Simulation summary

Formula, Symmetry, System, Theory, Remark, Result
SrCuInS3, "P2_1/m, no. 11", "F_{S}, Wyckoff 2e, x = 0.56, y = 0.25, z = 0.84", r2SCAN with HSE06 band edges, -, (−/3−) thermodynamic transition level above the valence band edge 1.65 eV; (−/3−) thermodynamic transition level below the conduction band edge 0.01 eV
monoclinic gallium oxide, -, C_{O}-Ga_{i} associate, PBE0, C_O–Ga_i(+7) may not be converged; C_O–Ga_i(+6) may not be converged, (7+/6+) thermodynamic transition level above the valence band edge 1.95 eV
C10H8Dy2N4O14S, "C2/c, no. 15", "V_{C}, Wyckoff position 8f (0.08, 0.48, 0.09), chemical potentials set by the host's decomposition products", r2SCAN+rVV10 with HSE06 band edges, -, formation energy E_f of the defect with charge +1 for a Fermi level at the top of the valence band 1.17 eV; formation energy E_f of the defect with charge 0 for a Fermi level at the top of the valence band 1.66 eV; formation energy E_f of the defect with charge -1 for a Fermi level at the top of the valence band 4.95 eV; formation energy E_f of the defect with charge -2 for a Fermi level at the top of the valence band 9.71 eV
alpha-TiNI, Pmmn, "interstitial H, in equilibrium with the phases into which the crystal would decompose", r2SCAN+rVV10 with HSE06 band edges, -, formation energy E_f of the defect with charge +1 for a Fermi level at the top of the valence band 0.17 eV; formation energy E_f of the defect with charge 0 for a Fermi level at the top of the valence band 0.71 eV
Sc4BiSb3, "I4/mmm, no. 139", "single Bi ↔ Sb site swap, charge: 0", r2SCAN+rVV10, -, formation energy of a pair of neighbouring anti-site defects -0.03 eV
BiSiTe3, "P-31m, no. 162", -, r2SCAN+rVV10, -, Si–Si nearest-neighbor distance 2.31 Å; shortest Si–Te distance 2.52 Å; shortest Bi–Te distance 3.16 Å
chromium pentafluoride, "Pbcm, no. 57", -, r2SCAN+U+rVV10, -, net magnetization 0.00 Bohr magnetons per atom
Nd3CuGeS7, P63, "(10-10) surface, ending in S over S and Nd", DFT-r2SCAN, -, outward relaxation of surface S atoms relative to the slab center -0.03 Å
low-temperature monoclinic bismuth phosphate, -, Fe_{Bi}, DFT-HSE06, further charges may be stable, (0/−) thermodynamic transition level above the valence band edge 2.16 eV; (0/−) thermodynamic transition level below the conduction band edge 3.17 eV
Ag3InGa2Se6, "I-4, no. 82", "V_{Ga}, Wyckoff position 2b at (0, 0, 0.5)", r2SCAN+rVV10 with HSE06 band edges, -, "E_ZPL (hole capture, initial charge -2) 0.78 eV; Franck–Condon relaxation energy on hole trapping by the -2 charge state 0.07 eV; vertical emission energy for radiative hole capture by the -2 state 0.71 eV; full width at half maximum of the emission band at 300 K for hole capture at charge -2 0.14 eV"
(0001)-oriented La2RhSi3 surface, "P6/mmm, no. 191", "terminated by 2 La over RhSi3 and, on the other side, terminated by RhSi3 over 2 La", DFT-r2SCAN, -, mean specific surface energy 1.70 J m-2; half the trace of the mean surface stress tensor (tensile positive) 1.2 N/m
(100)-oriented zirconium tungsten phosphate surface, "Pbcn, no. 60", "terminated by O over O, O and P", DFT-r2SCAN, -, filled surface-state level above Ev 1.05 eV; mean in-plane tensile surface stress 1.3 N/m
(20-1)-oriented SrTi2O5 surface, "C2, no. 5", "terminated by a half-occupied layer of Sr over O, from the bulk band edges", DFT-HSE06, -, VBM depth below vacuum 5.83 eV
(10-4)-oriented In4Sn3O12 surface, "P1, no. 1", "terminated by 3 O over O, from the bulk band edges", DFT-r2SCAN, -, VBM depth below vacuum 7.32 eV
Ta3W, P4/mmm, "(110) surface, ending in TaW over 2 Ta and, on the other side, ending in 2 Ta over TaW", DFT-r2SCAN, -, mean specific surface energy 3.12 J m-2; half the trace of the mean surface stress tensor (tensile positive) 0.4 N/m
Bi1.917V0.083Te3, R-3m, random alloy, r2SCAN+rVV10, -, ΔEf -0.27 eV atom⁻¹